We ran ωB97M-V without VV10//ωB97X-D3(BJ) on gaseous LaO (name: lanthanum monoxide) (remark: not checked against measurements) and found that its mean static electronic polarizability is 28.7 Å³.